DFT results

crystal  symmetry  system  functional  computed band gap [eV]  observed
8H-zinc(II) sulfide  P6₃mc  -  DFT-HSE06  3.41  band gap 3.83 eV (8H)
trigonal germanium(IV) sulfide  P3₁21  biaxially strained by +1.5% in the (0001) plane, cell otherwise fixed  DFT-HSE06  3.02  unstrained GeS2 (phase not stated): band gap 3.4 eV